* triclinic NaLa2TaS5O in No. 1: GGA-PBEsol B_0 46 GPa
* rhombohedral Hg7S4Se3 in No. 160: PET-OMat-S (machine-learned potential) B_0 44 GPa